First-principles data

monoclinic ZrO2 [P21/c], Ca on Zr's site next to interstitial H, charge 0, spin 1/2, about C1 symmetry, nucleus: Zr with 7 O at 2.05 to 2.32 Å, 2.14 Å from the atom with the most spin; r2SCAN on HSE06 geometries (remark: this charge is never the stable one; the isotropic part lacks core polarization; in a test radical the isotropic part was over 25% off the all-electron value); axial ⁹¹Zr hyperfine coupling b (A∥ = a + 2b): 0.40 MHz
cubic BaF2 (barium fluoride) [Fm-3m], fluorite-type structure, in tension along [110], other stresses relaxed; r2SCAN (remark: past the first instability in r2SCAN); distance between the Ba-F neighbours that the load stretches most (at 17.5% tensile strain): 2.945 Å; distance between the Ba-F neighbours that the load stretches most (at 20% tensile strain): 2.992 Å; distance between the Ba-F neighbours that the load stretches most (at 22.5% tensile strain): 3.041 Å; distance between the Ba-F neighbours that the load stretches most (at 25% tensile strain): 3.092 Å; distance between the Ba-F neighbours that the load stretches most (at 27.5% tensile strain): 3.143 Å; distance between the Ba-F neighbours that the load stretches most (at 30% tensile strain): 3.195 Å
gas-phase formation of RhClF2 and HCl from RhCl2F and HF by protonolysis; PBE0-D3(BJ)//ωB97X-D3(BJ) (remark: the same calculation in ωB97M-V missed its lab check on transition metals' reaction enthalpies); reaction enthalpy at 298 K: 56.4 kJ/mol
reaction Ti(CH3)2Cp2* → Ti(CH3)Cp2* + CH3* on Si/Ti-terminated C54-TiSi2(131) (axes a < b < c); optB88-vdW//rev-vdW-DF2 (remark: the same calculation in rev-vdW-DF2 missed its lab check; the barrier may be too low, as DFT didn't follow the whole path); activation barrier from the adsorbed reactant: 0.39 eV; energy of the transition state relative to the gas-phase reactant: -1.56 eV